Simulation summary

ordered Rb₀.₅K₀.₅S (space group P6̄2m) was studied in r2SCAN+rVV10 shifted to the HSE06 gap, where its threshold energy for direct absorption of 1 per micrometer equals 3.73 eV, its theoretical absorption onset relative to the band gap equals 1.08 eV, its threshold energy for direct absorption of 10 per micrometer equals 4.69 eV, its optical absorption coefficient for vertical transitions at a wavelength of 589 nm equals 0.00 per μm and its maximum theoretical PV efficiency for a 0.5-micrometer-thick absorber (direct absorption only) equals 2.8 %.

Cu₃VTe₃Se (space group R3m) was studied in DFT-r2SCAN, where its n(Te 5p) per atom summed over filled states equals 4.5, its occupied Te 5p band center relative to the valence band maximum equals -3.13 eV, its n(Se 4p) per atom summed over filled states equals 4.6 and its occupied Se 4p band center relative to the valence band maximum equals -3.80 eV.